First-principles data

When Nb₄B₇C (P-6m2, No. 187) is calculated with GGA-PBEsol, the ΔEf is -0.53 eV/atom.
When the (001) surface of Au4Cu4Ge (I4/mmm) (5.7 Å film) is calculated with rev-vdW-DF2 (remark: doubtful), the electronic density of states near the Fermi level (within about 0.2 eV) is 0.222 states/eV per atom.
When the Al₃AsSb₂(100) surface (I-4m2, No. 119) (thickness t = 8.5 Å) is calculated with PET-OMAD-S (machine-learned potential), the surface energy is 0.62 J/m2.
We ran SCAN on a neutral H interstitial defect in rock-salt ZrN (N-rich limit, 32-atom supercell) (remark: doubtful: it includes the strain energy of another functional's geometry) and found that its E_form is 1.34 eV.
When the Ga₂AlSb₃(100) surface (Cmc2₁, No. 36) (thickness t = 6.5 Å) is calculated with HSE06 hybrid DFT, the surface energy is 0.48 J/m2.
We ran GGA-PBEsol on InGa2Sb3 (Cmc21) and found that its GH is 26.12 GPa, its Hill Young's modulus EH is 66.31 GPa, its Poisson's ratio (Voigt–Reuss–Hill average) is 0.269, its calculated Vickers hardness (empirical relation) is 3.944 GPa, its vL (polycrystal) is 3.833 km/s and its isotropic aggregate VS is 2.153 km/s.
When Zr substituting for Fe in CuAl2-type FeGe₂ (on 1 of 8 sublattice sites) is calculated with HSE06 hybrid DFT, the electronic density of states near the Fermi level (within about 0.4 eV) is 0.267 states/eV per atom, the spin polarization around the Fermi energy is 15.93 % and the maximum spin magnetic moment on a single atom is 2.751 μB.
When a neutral vacancy on the In sublattice in Ca₃InO (Pm-3m, No. 221) (supercell size: 35 atoms, reference: pure elements) is calculated with GAM (remark: doubtful: it includes the strain energy of another functional's geometry), the E_form is 1.78 eV.
When the Nb₃WCN₃(11-20) surface (P3m1, No. 156) (thickness t = 5.9 Å) is calculated with r2SCAN+D3(BJ)-ATM, the work function φ is 4.19 eV.
When a neutral vacancy on the Mo sublattice in NbMoNi₂Al₄ (P-4m2, No. 115) (supercell size: 32 atoms, reference: pure elements) is calculated with OFR2 (remark: doubtful: it includes the strain energy of another functional's geometry), the E_form is 0.75 eV.
When the BaSr₂Ca₄(11-20) surface (P3m1, No. 156) (thickness t = 6.0 Å) is calculated with HSE06 hybrid DFT (remark: doubtful: it includes the strain energy of another functional's geometry), the surface energy is 0.41 J/m2.
We ran HSE06 hybrid DFT on FePd2Au (P4/mmm) and found that its calculated band gap is 0.00 eV.